DFT results

r2SCAN+U run on NaV3O5(PO4)2 (Pna21) finished: formation enthalpy = -2.4 eV per atom
r2SCAN run on Y4N3 (R-3m) finished: formation enthalpy = -1.7 eV per atom
r2SCAN run on InTi4S8 (F-43m) finished: formation enthalpy = -1.4 eV per atom
r2SCAN run on YIr3 (R-3m) finished: formation enthalpy = -0.6 eV per atom
r2SCAN+rVV10 run on Sc2TeS2 (Immm) finished: formation enthalpy = -1.9 eV per atom
r2SCAN+U run on InMo4O6 (P4/mbm) finished: formation enthalpy = -1.5 eV per atom
r2SCAN+D4 run on Nb2PS10 (P21212) finished: formation enthalpy = -0.7 eV per atom
HSE06+D3 run on zinc chromate (Cmcm) finished: formation enthalpy = -1.5 eV per atom
r2SCAN run on B11 TiAu (P4/nmm) finished: formation enthalpy = -0.5 eV per atom
HSE06+D3 run on Cu2CdSiSe4 (Pmn21) finished: formation enthalpy = -0.5 eV per atom
r2SCAN run on Zr3BN (Cmcm) finished: formation enthalpy = -1.1 eV per atom
r2SCAN run on Zr3Te (I-4) finished: formation enthalpy = -0.6 eV per atom
r2SCAN run on Ce4MgN5 (I4/mmm) finished: formation enthalpy = -1.5 eV per atom
r2SCAN+rVV10 run on Cd3BeTe4 (I-42m) finished: formation enthalpy = -0.5 eV per atom
r2SCAN+rVV10 run on NdNiCl (P-3m1) finished: formation enthalpy = -1.4 eV per atom
r2SCAN run on NdScSb (I4/mmm) finished: formation enthalpy = -1.0 eV per atom
r2SCAN run on Nd2Rh2Pd4B (P4/mmm) finished: formation enthalpy = -0.8 eV per atom
r2SCAN run on Nb2WSi2 (P4/mbm) finished: formation enthalpy = -0.5 eV per atom
r2SCAN run on ZrTiSi2 (Pmn21) finished: formation enthalpy = -0.9 eV per atom
r2SCAN run on TaFeGe (Pnma) finished: formation enthalpy = -0.3 eV per atom
r2SCAN run on pseudocubic Si3P4 (P-43m) finished: formation enthalpy = -0.1 eV per atom
r2SCAN run on Mg2ZnAl3 (P63/mmc) finished: formation enthalpy = 0.0 eV per atom
PBE0 run on K2SrP4O12 (I-4) finished: formation enthalpy = -2.5 eV per atom
r2SCAN+rVV10 run on NbSe4 (P-1) finished: formation enthalpy = -0.6 eV per atom
r2SCAN run on VW3 (Fm-3m) finished: formation enthalpy = -0.1 eV per atom
r2SCAN run on Mg2Pt3O8 (R-3m) finished: formation enthalpy = -1.3 eV per atom
r2SCAN run on Li2SnTeO6 (Pnn2) finished: formation enthalpy = -1.7 eV per atom
vdW-DF3-opt2 run on Mg8Pb (I4/mmm) finished: formation enthalpy = 0.0 eV per atom
r2SCAN run on Fe3S (I-4) finished: formation enthalpy = -0.1 eV per atom
r2SCAN run on La7Sn3N2 (Cmmm) finished: formation enthalpy = -1.1 eV per atom
HSE06+D3 run on LiSbS (P4/nmm) finished: formation enthalpy = -0.8 eV per atom
r2SCAN+rVV10 run on Ba3In4O9 (R32) finished: formation enthalpy = -2.3 eV per atom